tetragonal chromium selenide bromide (space group I4_1md, #109) by DFT-r2SCAN => net magnetization 1.00 μB per atom
CrO(OH) (space group Pnma) by DFT-PBE => maximum local magnetic moment 2.30 μB, saturation magnetization 0.00 T, energy change from FM to the most stable non-FM ordering -20 meV per magnetic atom